First-principles data

r²SCAN+rVV10 gives monoclinic (P21/c) Hf0.5Zr0.5O2 where Ga and Sc occupy 3.12% and 3.12% of the cation sites and compensating vacancies occupy 1.56% of the O sites (stress-free, one quasi-random Hf15Zr15GaScO63 cell) (remark: not checked against measurements) a mean optical permittivity of 4.69.

r²SCAN+rVV10 predicts that gallium-doped tetragonal Hf0.25Zr0.75O2 (space group P42/nmc) with Ga on 12.5% of its cation sites and compensating vacancies on 3.12% of its O sites (stress-free, one quasi-random Zr21Hf7Ga4O62 cell) (remark: not checked against measurements; the tetragonal cell is distorted, and is tetragonal only on average) has a mean optical permittivity of 4.86.

GGA-PBEsol predicts that (Y, V)-codoped t-HfO2 (P42/nmc) with dopants on 3.12% and 3.12% of cation sites, respectively (stress-free, one quasi-random Hf30YVO64 cell) (remark: not checked against measurements; the tetragonal cell is distorted, and is tetragonal only on average; the cell is held, and may deform if free) has a mean optical permittivity of 5.18.

r²SCAN gives tetragonal (P42/nmc) HfO2 with La on 6.25% of the cation sites and compensating vacancies on 1.56% of the O sites, with the dopants filling adjacent cation planes in turn, normal to the polar phase's b axis (stress-free, Hf30La2O63 cell) (remark: not checked against measurements; the tetragonal cell is distorted, and is tetragonal only on average) a mean optical permittivity of 4.70.

GGA-PBEsol gives Ti-doped tetragonal Hf0.75Zr0.25O2 (P42/nmc) with 6.25% of the cation sites substituted (stress-free, one quasi-random Hf23Zr7Ti2O64 cell) (remark: not checked against measurements; the tetragonal cell is distorted, and is tetragonal only on average; the cell is held, and may deform if free) a mean optical permittivity of 5.33.

HSE gives lanthanum and phosphorus co-doped HfO2, monoclinic P21/c polymorph, 6.25% and 6.25% of cation sites respectively (stress-free, one quasi-random Hf28La2P2O64 cell) (remark: not checked against measurements) a mean optical permittivity of 4.11.

r²SCAN gives barium and niobium co-doped Hf0.5Zr0.5O2, monoclinic P21/c polymorph, 6.25% and 12.5% of cation sites respectively (stress-free, one quasi-random Hf13Zr13Nb4Ba2O64 cell) (remark: not checked against measurements; the monoclinic phase is strongly distorted) a mean optical permittivity of 4.80.

r²SCAN+rVV10 gives HfO2 (monoclinic, P21/c) with an S anion-site fraction of 1.56% (stress-free, Hf32O63S cell) (remark: not checked against measurements) a mean optical permittivity of 4.70.

HSE gives HfO2:(Y,W) in the polar Pca2₁ phase, on 12.5% and 6.25% of cation sites respectively (stress-free, one quasi-random Hf26Y4W2O64 cell) (remark: not checked against measurements) a mean optical permittivity of 4.43.

GGA-PBEsol gives polar orthorhombic (Pca21) Hf0.25Zr0.75O2 with Al on 12.5% of the cation sites and compensating vacancies on 3.12% of the O sites (stress-free, one quasi-random Zr21Hf7Al4O62 cell) (remark: not checked against measurements; a more distorted form of the stress-free polar phase is lower) a mean optical permittivity of 5.15.

DFT-LDA gives yttrium- and chlorine-doped tetragonal Hf0.5Zr0.5O2 (space group P42/nmc) with Y on 6.25% of the cation sites and Cl on 3.12% of the anion sites (stress-free, one quasi-random Hf15Zr15Y2O62Cl2 cell) (remark: not checked against measurements; the tetragonal cell is distorted, and is tetragonal only on average) a mean optical permittivity of 5.33.